Computed values

According to r2SCAN+U, MoCoF6 in R-3, #148 has an energy separation between the spin-up and spin-down valence band maxima of 1.61 eV and a CBM offset between the two spin channels of 1.26 eV.
According to r²SCAN, AlPtFeTi in F-43m, #216 has an absolute value of the spin moment μS at the Fe site (SOC included) of 1.97 Bohr magnetons.
At the r2SCAN shifted to the HSE06 gap level, Ti2GaKO6 in C2/c, #15 shows a refractive index at 31° from [001] at a wavelength of 589 nm of 1.84, an index of refraction along b at a wavelength of 589 nm of 1.88 and a n(589 nm) at 53° from the a axis of 1.90.
At the r2SCAN+rVV10 level, AcLiI4 in C2/m, #12 shows a hole density-of-states effective mass of 3.1 m0, an effective density of states at the valence band edge at 300 K of 1.4e+20 cm^-3 and an E(VB) − E(VB−1) of 0.25 eV.